Simulation summary

Calculations on C6H18N2O10Te2V2 (P21/c, monoclinic) with r²SCAN+U+rVV10 shifted to the HSE06 gap yield a direct absorption edge (α = 1 μm⁻¹) of 4.32 eV, a calculated absorption threshold measured from the band-gap energy of 0.03 eV, a direct absorption edge (α = 10 μm⁻¹) of 4.35 eV, a direct absorption coefficient at 589 nm of 0.00 per μm and an ideal solar cell efficiency for a 0.5 μm thick absorber with direct absorption only of 0.0 %.

With r²SCAN+U+rVV10 shifted to the HSE06 gap, we obtain for In3MnNa3Cl8 (R-3m, rhombohedral) a direct absorption edge (α = 1 μm⁻¹) of 3.53 eV, a calculated absorption threshold measured from the band-gap energy of 0.45 eV, a direct absorption edge (α = 10 μm⁻¹) of 3.60 eV, a direct absorption coefficient at 589 nm of 0.00 per μm and an ideal solar cell efficiency for a 0.5 μm thick absorber with direct absorption only of 1.1 %.

Calculations on FeAl2O4 (Imma) with r²SCAN+U shifted to the HSE06 gap yield a direct absorption edge (α = 1 μm⁻¹) of 4.44 eV, a calculated absorption threshold measured from the band-gap energy of 1.28 eV, a direct absorption edge (α = 10 μm⁻¹) of 6.08 eV, a direct absorption coefficient at 589 nm of 0.00 per μm and an ideal solar cell efficiency for a 0.5 μm thick absorber with direct absorption only of 0.1 %.

Calculations on SiO2 (C222) with r²SCAN shifted to the HSE06 gap yield a direct absorption edge (α = 1 μm⁻¹) of 9.18 eV, a calculated absorption threshold measured from the band-gap energy of 1.52 eV, a direct absorption edge (α = 10 μm⁻¹) of 9.51 eV, a direct absorption coefficient at 589 nm of 0.00 per μm and an ideal solar cell efficiency for a 0.5 μm thick absorber with direct absorption only of 0.0 %.